ordered Sr0.5Ca0.5Br1.5Cl0.5 (R3m) by PBE => mean electron mass 0.33 electron masses
Y4O3S3 (Pm) by PBEsol => mean electron mass 0.96 electron masses
Ge2CO2 (I-4m2), sheet, 4 layers by LAK => mean electron mass 0.30 electron masses
MgSn2Br6 (P-31m) by LDA => mean electron mass 0.32 electron masses
PbZnSe2 (R3m) by PBE+D3(BJ) => mean electron mass 0.17 electron masses
ordered Sn0.25Ge0.25Si0.5O2 (P1) by PBE => mean electron mass 0.67 electron masses
3R-MoS2 (R3m), two-dimensional structure, 2 layers by PBE+D3(BJ) (remark: doubtful) => mean electron mass 0.77 electron masses
SnSi3Ge2N8 (Pm) by r²SCAN => mean electron mass 0.37 electron masses
Na2Li2B2O5 (P1) by PBE => mean electron mass 0.59 electron masses
Ga2LuScO6 (Cm) by r²SCAN => mean electron mass 0.37 electron masses
Mg3H2Cl4 (I4/mmm) by PBE => mean electron mass 0.65 electron masses
ordered BeBr0.5Cl1.5 (Cm) by r2SCAN+rVV10 => mean electron mass 0.60 electron masses
ordered WS1.5Te0.5 (Pmc2_1), two-dimensional structure, 2 layers by r2SCAN+rVV10 => mean electron mass 0.45 electron masses
ordered Cd0.5Zn0.5Se0.375Te0.625 (Pm) by GLLB-SC => mean electron mass 0.09 electron masses
ordered W0.5Mo0.5Se2 (Pmmn), two-dimensional structure, 1 layer by LDA => mean electron mass 0.56 electron masses
Na3AgGe2S6 (P1) by rSCAN => mean electron mass 0.37 electron masses
LaScTaNbO8 (C2) by LDA (remark: doubtful) => mean electron mass 2.25 electron masses
In2GaP3 (Cmc21) by PBE => mean electron mass 0.06 electron masses
YScAlInN4 (Pmm2) by PBEsol => mean electron mass 0.70 electron masses
Rb2KAsCl6 (Fm-3m) by r²SCAN => mean electron mass 0.68 electron masses
InGaBAlP4 (Pm) by PBEsol => mean electron mass 0.52 electron masses
CsRbSnF6 (P3m1) by PBE => mean electron mass 0.66 electron masses
ordered InSe0.75S0.25 (Pmn2_1), two-dimensional structure, 1 layer by PBE+D3(BJ) => mean electron mass 0.20 electron masses
ordered In0.5Ga0.5Se (R3m) by LDA (remark: doubtful: the gap is so narrow that the bands may be inverted) => mean electron mass 0.06 electron masses
MgSnPbBr6 (P312) by LDA => mean electron mass 0.33 electron masses
Cs5RbCl6 (P-3m1) by PBEsol => mean electron mass 0.40 electron masses
ordered W0.5Mo0.5O3 (Pmc2_1) by rev-vdW-DF2 => mean electron mass 0.80 electron masses
ScTaO4 (I-4m2) by MS2 (remark: doubtful) => mean electron mass 0.49 electron masses
Ge3N2O3 (Cmcm) by PBEsol => mean electron mass 0.21 electron masses
4H-CdI2 (P6_3mc), two-dimensional structure, 1 layer by LDA => mean electron mass 0.42 electron masses
Ga6PN5 (Cm) by PBEsol => mean electron mass 0.19 electron masses
In4Te2SeS (Pm) by PBE+D3(BJ) => mean electron mass 0.08 electron masses